TiSiO4 (space group Cmmm) by PBE -> theoretical widest gap near the Fermi level 1.050 eV, theoretical gap between filled and empty levels 1.050 eV
α-SnSe (space group Pnma, No. 62), atomically thin sheet, 2 layers by GLLB-SC -> theoretical smallest direct gap 1.748 eV; vs lab value: bulk SnSe (orthorhombic, Pnma): smallest direct gap 1.2 eV (300 K)
MoN (11$\bar{2}$0) (space group P6$_3$/mmc, No. 194), 4.2 Å film by r2SCAN (remark: doubtful) -> density of states within about 0.2 eV of the Fermi level 0.408 states/eV per atom
CdAl$_2$HfO$_6$ (space group P$\bar{3}$m1, No. 164), Zn atom occupying a Cd lattice site (Zn$_{Cd}$), 1 in 4 by PBE -> lattice constant a 3.385 Å, lattice constant c 11.39 Å, mean distance from the doped site to its 6 nearest neighbours 2.196 Å, change in volume per atom -1.661 %
ordered InSb$_{0.25}$As$_{0.75}$ (space group Cm, No. 8) by PBE -> theoretical band gap 0.0 eV
IrNiGe$_2$ (100) (space group Pmn2$_1$, No. 31), 5.4 Å film by revPBE -> work function 4.3 eV
orthorhombic Ag2SO4 (space group Fddd), (010) surface, 11.3 Å film by PBEsol -> surface energy 0.2 J/m2
ordered Hf$_{0.75}$Ti$_{0.25}$N (space group Pm$\bar{3}$m, No. 221) by LAK -> density of states within about 0.4 eV of the Fermi level 0.349 states/eV per atom
Sn$_4$Si$_7$Ge (space group Cm, No. 8) by PBEsol -> mean distance from Si to its 4 nearest neighbours 2.479 Å, mean distance from Ge to its 4 nearest neighbours 2.525 Å
ScBiSb2Te6, neutral Bi-on-Te antisite (site 5 of 6) in a sheet, 20-atom cell by r2SCAN (remark: doubtful: the moment doesn't fit the electron count, so bands are partly filled on this k-mesh) -> net spin moment of the cell 0.778 μB, largest spin moment on one atom 0.083 μB
R8 Si (10$\bar{1}$0), 6.1 Å film, hydrogen-capped by HSE06 -> theoretical smallest direct gap 2.253 eV; vs lab value: bulk Si (phase not stated): smallest direct gap 3.4 eV (4.2 K, at Γ point)
matlockite-type CaHBr, atomically thin sheet, 2 layers by PBE+D3(BJ) -> ionization energy 6.9 eV